{"formula": "NbSi2 (niobium disilicide)", "sg": "P6222", "case": "Ta impurity, rich limits set by the pure elements or spontaneous vacancies, ignoring other compounds", "xc": "RPBE on r2SCAN geometries", "remark": "the same calculation in r2SCAN missed its lab check; this route is in doubt", "Nb-rich equilibrium activation enthalpy of diffusion via V_Nb, with its most stable site as the zero of energy [eV]": 8.33, "Q (V_Nb mechanism, equilibrium, Si-rich, from the most stable site) [eV]": 6.75}
{"formula": "Nb2N (diniobium nitride)", "sg": "P-31m", "case": "Pd impurity, rich limits set by the pure elements or spontaneous vacancies, ignoring other compounds", "xc": "PBEsol on r2SCAN geometries", "remark": "the same calculation in r2SCAN missed its lab check", "Nb-rich equilibrium activation enthalpy of diffusion via V_Nb, with its most stable site as the zero of energy [eV]": 6.02, "Q (V_Nb mechanism, equilibrium, N-rich, from the most stable site) [eV]": 4.41}